{"formula": "Al2O3/GaN(0001) interface", "case": "Al atom (bonded to 1 H at 1.61 Å and 3 O at 1.71 to 1.80 Å; bonded to the added H; 4.3 Å into the amorphous Al2O3 from the interface at the Ga face (0001) of GaN) at interstitial H (charge -1; 3.3 Å into the amorphous Al2O3 from the interface at the Ga face (0001) of GaN) in a stack", "xc": "HSE06 ΔSCF", "remark": "atoms' shifts narrowly missed their lab check; one small model of the interface; the glass has partly ordered; includes a wider rearrangement of the stack; the frozen core made Al's shifts 12% off in test molecules", "aluminum 2p binding energy minus its average over the interior of the amorphous Al2O3 lacking the defect [eV]": -0.16}
{"formula": "corundum (Al2O3)", "case": "Hf–vacancy defect pair (Hf_Al–V_O), charge -3, atom: Al with 3 O at 1.93 to 2.35 Å and 1 Hf at 2.51 Å, 1.3 Å from the defect", "xc": "r²SCAN ΔSCF", "remark": "such values missed their lab check, which had only other elements", "Al 2p core-level shift relative to the perfect crystal [eV]": -3.91, "initial-state term of ΔEB(Al 2p) (defective minus perfect crystal) [eV]": -3.06, "core-hole screening component of the aluminum 2p XPS chemical shift vs. the defect-free crystal [eV]": -0.85}
{"formula": "a-Al2O3-coated a-InGaZnO4", "case": "Al atom (bonded to 4 O at 1.69 to 1.82 Å; 2.8 Å from the defect's centre; 4.0 Å into the amorphous Al2O3 from the interface) at an O vacancy with added N (charge +4; spin moment 1 μB; 1.5 Å into the amorphous Al2O3 from the interface) in a stack", "xc": "PBEsol ΔSCF on HSE06 geometries", "remark": "atoms' shifts narrowly missed their lab check; one small model of the interface; the mean of any spin-split line; includes a wider rearrangement of the stack; an unsure alignment; atoms move off their sites; the frozen core made Al's shifts 12% off in test molecules", "aluminum 2p binding energy minus its average over the interior of the amorphous Al2O3 lacking the defect [eV]": 0.56}